First-principles data

PBE+rVV10L predicts that the (100) surface of VIr3 (I4/mmm) (9.5 Å film) has a density of states within about 0.2 eV of the Fermi level of 1.054 states/eV per atom.
SevenNet-l3i5 (machine-learned potential) gives a neutral O vacancy (site 1 of 3) in HfZr3O8 (Immm) (24-atom cell, from the pure elements) a formation energy of 6.5 eV.
PBEsol gives Ge1 Pb1 Sn2 (P3m1, trigonal) a lattice constant a of 4.502 Å, a lattice constant c of 7.522 Å, a density of 6.506 g/cm³, a mean distance to the nearest neighbour of 2.754 Å and a shortest distance between two atoms of 2.719 Å.
PBE predicts that Nb substituting for Mo in WMoSSe3 (P3m1) (1 in 4) has a calculated gap between filled and empty levels of 0.000 eV.
r²SCAN+D3(BJ)-ATM predicts that a sheet of Pt3S2Se4 (C2/m) (2 layers) has an electron affinity of 4.6 eV.
MS2 predicts that CsCl-type cesium bromide (Pm3̄m, cubic) has a volume of 41 Å³ per atom.
PBE+D3(BJ) predicts that a neutral Ti_Se center (site 7 of 7) in Pt3 S1 Se7 Ti1 (Pm, monoclinic) (24-atom cell) has a density of states within about 0.4 eV of the Fermi level of 0.301 states/eV per atom.
r2SCAN gives Ag1 Au1 K4 P2 (C2/m, monoclinic) an electron effective mass of 0.32 electron masses.
LDA predicts that a neutral V_Mo center (next to 3 S and 3 Te) in ordered MoS₁.₅Te₀.₅ (P3m1, trigonal) (24-atom cell, from the pure elements) (remark: doubtful: it includes the strain energy of another functional's geometry) has a formation energy of 3.8 eV.
SevenNet-0 (machine-learned potential) gives the (100) surface of CaMnO3 (Pnma) (5.3 Å film) (remark: not the ground state) a surface energy of 0.9 J/m².
PBEsol predicts that the (112̄0) surface of B1 In1 N1 Sb1 (R3m, rhombohedral) (5.4 Å film) has a density of states within about 0.2 eV of the Fermi level of 0.306 states/eV per atom.
PBE predicts that a neutral Br_Cl center (site 2 of 2) in ordered LiCl₀.₈Br₀.₂ (I4/mmm, tetragonal) (50-atom cell, from the pure elements) (remark: doubtful: it includes the strain energy of another functional's geometry) has a formation energy of 0.6 eV.
r²SCANh predicts that Mg2HfZrTi2O10 (Cm) has a calculated band gap of 4.4 eV.
PBE predicts that the (100) surface of TaNbO5 (Pmn21) (5.8 Å film) has a mean distance to the nearest neighbour of 1.877 Å, a distance between the film's outermost nuclei of 5.164 Å and a shortest distance between two atoms of 1.801 Å.
PBEsol predicts that a neutral V_Ga center (site 1 of 3) in ordered In₀.₅Ga₀.₅N (Cm, monoclinic) (36-atom cell) has a mean outward shift of the defect site's first shell of neighbours of 0.281 Å and a largest shift of a host atom of 0.327 Å.
RPBE predicts that a neutral N vacancy (next to 2 Al and 2 B) in AlBN2 (Pmc21) (64-atom cell, from the pure elements) (remark: doubtful: it includes the strain energy of another functional's geometry) has a formation energy of 4.0 eV.
PBEsol gives a neutral O vacancy (next to 1 Mg and 3 Zn) in MgZnO2 (Ima2) (32-atom cell) a mean outward shift of the defect site's first shell of neighbours of -0.130 Å and a largest shift of a host atom of 0.256 Å.
LDA gives a neutral O vacancy (next to 1 Ge and 2 Sn) in SnGeO4 (Cmmm) (24-atom cell) a mean outward shift of the defect site's first shell of neighbours of -0.104 Å and a largest shift of a host atom of 0.199 Å.
PBEsol gives a neutral V_Au center in Au2 Y3 (P4/mbm, tetragonal) (30-atom cell) a density of states within about 0.4 eV of the Fermi level of 1.128 states/eV per atom.
r2SCAN predicts that the (0001) surface of PaPt3 (P63/mmc) (10.1 Å film) has a density of states within about 0.2 eV of the Fermi level of 0.646 states/eV per atom.
optB88-vdW predicts that O substituting for C in rock-salt TaC (Fm-3m) (1 in 16) (remark: doubtful: it includes the strain energy of another functional's geometry) has a substitution energy of -2.7 eV.
HSE06 predicts that Ag3 Bi1 In2 O6 (C2/m, monoclinic) has a calculated band gap of 3.0 eV.
PBEsol gives ordered NiSi₀.₅Ge₀.₅ (Pmc2₁, orthorhombic) a volume of 12 Å³ per atom.
HSE06@PBE predicts that ordered Mg₀.₂₅Cd₀.₇₅Se₀.₅Te₀.₂₅S₀.₂₅ (Pm, monoclinic) has a calculated band gap of 1.7 eV.